With harmonic transition-state theory on RPBE//rev-vdW-DF2, we obtain for MoI4* → MoI3* + I* on Mo(110) precovered with 7.1 CH3/nm² (lateral cell area: 1.12 nm²) (remark: the layer rearranges into a higher form than its reference, and a lower one may exist; an adsorbed state may be short-lived; may be too fast, as any rise to the separated fragments isn't counted; the reactant is unbound in this method, so this means little) a 200 °C forward rate constant, log10(k/s⁻¹) of 6.5, a 300 °C forward rate constant, log10(k/s⁻¹) of 7.5 and a 400 °C forward rate constant, log10(k/s⁻¹) of 8.3.

Calculations on an N atom (in C6H14NSi; bonded to 2 C and Si) of reacted SiH3(NiPr2) (split into C6H14NSi (on N and Si), H (on Si) and 2 × H (on N)) on bare β-Si3N4 (0001) surface (adsorption density 0.67 nm⁻²) with PBEsol ΔSCF on r2SCAN+rVV10 geometries (remark: not checked against measurements; the surface is metastable, as it has a lower form; other products may be lower) yield a N 1s XPS chemical shift vs. the N atom bonded to 2 C and Si in the free SiH3(NiPr2) molecule of -0.20 eV.

Calculations on a Zr atom (bonded to 4 N, and to 2 O of the surface) of intact adsorbed Zr(NEtMe)4 on (-111)-oriented monoclinic ZrO2 after surface hydroxylation (4.5 × 10¹⁴ OH/cm² in bridging sites) (adsorption density 0.75 nm⁻²) with r2SCAN+rVV10 (remark: a bond of the surface opens) yield a smallest bond length d(Zr–N) of 2.09 Å, a longest Zr–N bond length of 2.44 Å, a shortest Zr–O_surf bond distance of 2.19 Å, a longest Zr–O bond length to the surface of 2.28 Å and a perpendicular height above the outermost heavy atom of the adsorbate-free substrate of 1.4 Å.

Calculations on one N2 molecule in non-crystalline Zr2Al2O7 (closest guest–host pair N···O at 2.17 Å, in one cell's bottleneck centred 1.51 Å from the nearest atom of the glass without the guest) with transition-state theory on r2SCAN+rVV10 (remark: not checked against measurements; a learned potential made the glass; bonds of the glass change; for the intact gas, which may also react with the glass; the gas is partly an ion, which semilocal DFT favours; a lower path may be missing; uncertain by an order of magnitude or more; a real film may be far more permeable) yield a log_10 of the 25 °C dilute-gas permeability through that cell, expressed in mol s⁻¹ m⁻¹ Pa⁻¹ of -113.9, a log_10 of the 200 °C dilute-gas permeability through that cell, expressed in mol s⁻¹ m⁻¹ Pa⁻¹ of -77.7 and a log_10 of the 400 °C dilute-gas permeability through that cell, expressed in mol s⁻¹ m⁻¹ Pa⁻¹ of -59.4.

Calculations on a Si vacancy with added H near the interface of HfSiO4 on Si(001) (3.1 Å into the Si from interface 1, the upper (001) face of Si against HfSiO4) with DFT (r2SCAN) (remark: one site in one model; includes a wider rearrangement of the stack; the defect moves or rebonds away from this site; not checked against measurements) yield a binding energy with respect to the hydrogen interstitial 7.9 Å deep in the silicon (positive when bound) for a Fermi level in the middle of the silicon band gap of 1.12 eV and a binding energy relative to interstitial H at a depth of 7.9 Å in the Si (positive if bound) with the Fermi level at the Si conduction band minimum of 1.27 eV.

Calculations on gaseous BCl2(AsH3) (name: (arsine)dichloroboron) with binary-encounter-Bethe (BEB) theory on G0W0 levels//ωB97X-D3(BJ) (remark: not checked against measurements) yield a total electron impact ionisation cross-section at 8 eV of 0.290 Å², a total electron impact ionisation cross-section at 10 eV of 0.693 Å², a total electron impact ionisation cross-section at 12 eV of 1.28 Å², a total electron impact ionisation cross-section at 15 eV of 3.14 Å², a total electron impact ionisation cross-section at 20 eV of 6.80 Å² and a total electron impact ionisation cross-section at 30 eV of 11.4 Å².

Calculations on the Al(Ti)-Y(Ti) associate in anatase TiO2 [No. 141] (charge -1, spin 1/2, about Cs symmetry, nucleus: Y with 6 O at 2.12 to 2.34 Å, part of the defect, 2.34 Å from the atom with the most spin) with r2SCAN on HSE06 geometries (remark: this charge is never the stable one; the isotropic part lacks core polarization) yield a ⁸⁹Y isotropic hyperfine coupling constant of 5.40 MHz and a ⁸⁹Y dipolar hyperfine coupling constant T (A∥ = A_iso + 2T) of -0.51 MHz.

Calculations on the reaction of adsorbed cyclo[C(CH2CH2)CHCHCHCH] with adsorbed O to adsorbed cyclo[C(CH2CH)CHCHCHCH] and OH on Ir(100) with harmonic transition-state theory on r2SCAN+rVV10//rev-vdW-DF2 (remark: the same calculation in rev-vdW-DF2 missed its lab check on barriers; a lower minimum lies just before the saddle) yield a log10 of the forward rate constant in site⁻¹ s⁻¹ at 200 °C and unit coverages of 7.5, a log10 of the forward rate constant in site⁻¹ s⁻¹ at 300 °C and unit coverages of 8.4 and a log10 of the forward rate constant in site⁻¹ s⁻¹ at 400 °C and unit coverages of 9.0.

With HISS, we obtain for C on Si's site next to interstitial N in diamond cubic Si [Fd-3m] (net spin 0 μB at charge +1 and 1 μB at charge 0) (remark: such values missed their lab check) an energy released on relaxing charge state +1 from the equilibrium geometry of charge state 0 to its own of 0.29 eV, a HR factor, q = +1, starting at the q = 0 geometry of 10, an effective mode energy in charge state +1, one-dimensional +1/0 configuration coordinate of 29 meV, an energy released on relaxing charge state 0 from the equilibrium geometry of charge state +1 to its own of 0.19 eV, a HR factor, q = 0, starting at the q = +1 geometry of 5.9 and an effective mode energy in charge state 0, one-dimensional +1/0 configuration coordinate of 32 meV.

With PBEsol ΔSCF on r2SCAN+rVV10 geometries, we obtain for an N atom (in C8H25HfN4; bonded to H, 2 C and Hf; donating an H bond to O) of reacted Hf(NMe2)4 (turned into C8H25HfN4 (with H from the slab, on In and O)) on hydroxylated bixbyite In2O3(111) substrate with 3.4 × 10¹⁴ bridging OH groups/cm² (adsorption density 0.56 nm⁻²) (remark: not checked against measurements; other products may be lower) a N 1s binding energy shift relative to N bonded to 2 C and one Hf in gas-phase TDMAH of 0.48 eV.

With HISS, we obtain for V_Si close to the interface of amorphous SiO2 deposited on amorphous InGaZnO4 (depth in a-SiO2 = 1.8 Å, relative to interface 1) (remark: one site in one model; a metastable level in HSE06; the defect moves or rebonds away from this site; includes a wider rearrangement of the stack; an unsure charge correction; the same calculation in HSE06 missed its lab check) an ε(-3/-4) − E_VBM, a-InGaZnO4 of 1.85 eV.

With ωB97X-D3(BJ), we obtain for the transition state of the gas-phase ligand exchange PtH2(MeCp)(CH3) + AlH3 → PtH3(MeCp) + AlH2(CH3) (singlet pathway, elementary step 2 of 2) a Mayer BO (H-Al, longer additional reactant–reactant bond) of 0.15 and a Hirshfeld group charge Q of the atoms originating from the first reactant of 0.06 e.